Within r2SCAN+rVV10, a hexagonal wurtzite Al0.67Sc0.33N(0001) slab between the Ti-terminated (111) surfaces of two TiN electrodes shorted together (8 cation planes thick, ordered alloy with zigzag chains of the rarer cation, rock-salt TiN strained to fit the film, abrupt single-domain model, with Ta in place of the metal of the electrode's first plane at its top interface) (remark: not checked against measurements; the electrode is strained by up to 5.6%; an electrode reconstructed; such voltages were far off in lab checks, mostly with the wrong sign) is found to have a built-in potential difference at zero D field (electron SBH, top minus bottom) of -0.06 V.